At the r2SCAN+rVV10 level, the (112) facet of (C2H6)(CH4)(HCl)2(PCl2F) (P1) (remark: may be polar) shows a surface energy γ of 0.2 J/m2.
According to r2SCAN+rVV10, the (001) facet of KNaGa2Bi2Sb6 (Pmn21) has a surface energy γ of 0.5 J/m2.
According to r2SCAN, the (001) facet of K13Sr6O6 (P4/mmm) (another cut) has a surface energy γ of 0.1 J/m2.
At the r2SCAN level, the (010) surface of CaSiN2 (Pbca) shows a surface energy γ of 1.9 J/m2.
At the r2SCAN level, the (20-21) facet of Ta2Ni3Si Laves phase shows a surface energy γ of 2.7 J/m2.
According to r2SCAN, the (101) facet of KCaH3 (Pnma) has a surface energy γ of 0.4 J/m2.
At the r2SCAN level, the (112) facet of MoTc4Si3 (C2/m) shows a surface energy γ of 2.3 J/m2.
According to r2SCAN, the (01-14) facet of W2Re6B (P-3m1) has a surface energy γ of 2.7 J/m2.
At the r2SCAN level, the (100) facet of ZrTiN2 (I41/amd) shows a surface energy γ of 1.4 J/m2.
According to r2SCAN, the (010) facet of MnFeSi2 (P21) has a surface energy γ of 1.9 J/m2.
At the r2SCAN level, the (0001) facet of Bi3Rh3O11 (P-3m1) shows a surface energy γ of 0.7 J/m2.
According to r2SCAN, the (010) facet of Tl2Ag2TeS (P21/m) has a surface energy γ of 0.3 J/m2.
At the r2SCAN level, the (321) surface of HgAs2 (I4122) shows a surface energy γ of 0.3 J/m2.
At the r2SCAN level, the (131) facet of FeNi2BeB2 (Fmm2) shows a surface energy γ of 2.2 J/m2.
At the r2SCAN+rVV10 level, the (0001) facet of RhPt2 (P-3m1) shows a surface energy γ of 1.9 J/m2.
According to r2SCAN+rVV10, the (110) surface of CTe2 (Cmce) has a surface energy γ of 0.2 J/m2.
According to r2SCAN+rVV10, the (001) facet of Ag2ZnGa (Pmm2) has a surface energy γ of 0.9 J/m2.
At the r2SCAN level, the (21-34) facet of Y7ScO12 (R-3) shows a surface energy γ of 1.4 J/m2.
At the r2SCAN+rVV10 level, the (0001) facet of HfSnS2 (P63/mmc) shows a surface energy γ of 0.4 J/m2.
At the r2SCAN+rVV10 level, the (011) facet of Cs2TlAs7 (P212121) shows a surface energy γ of 0.2 J/m2.
At the r2SCAN level, the (10-13) facet of C40 TaSi2 shows a surface energy γ of 2.3 J/m2.
According to r2SCAN, the (10-2) facet of monoclinic tridymite (SiO2) (Cc) (remark: may be polar) has a surface energy γ of 2.1 J/m2. In experiments on SiO2 (phase not stated), the mean surface energy is 0.287 J/m².
According to r2SCAN, the (100) facet of Rb4ZnGa12Sb4P6 (I-43m) has a surface energy γ of 0.7 J/m2.
At the r2SCAN level, the (22-1) facet of Ag2AuGe2Si3P6 (Cm) (remark: may be polar) shows a surface energy γ of 1.0 J/m2.
At the r2SCAN level, the (101) facet of Ba2Re2O9 (Pnma) shows a surface energy γ of 0.4 J/m2.
At the r2SCAN level, the (311) surface of Y2NiZn (Fm-3m) (no spin) shows a surface energy γ of 1.2 J/m2.
According to r2SCAN, the (10-14) facet of BaHfP2 (R-3m) has a surface energy γ of 0.5 J/m2.
According to r2SCAN, the (101) facet of LiAl2NbN4 (P21) has a surface energy γ of 1.8 J/m2.
According to r2SCAN, the (010) facet of K2GeH2 (P-1) has a surface energy γ of 0.1 J/m2.
At the r2SCAN level, the (010) facet of ZnCr2N3 (Immm) shows a surface energy γ of 1.3 J/m2.
At the r2SCAN level, the (105) facet of CaTiPd2Bi2 (I-42d) shows a surface energy γ of 1.0 J/m2.
At the r2SCAN+U level, the (111) facet of KTaSb2O6 (Pa-3) (remark: perhaps lowered by a distortion) shows a surface energy γ of 0.6 J/m2.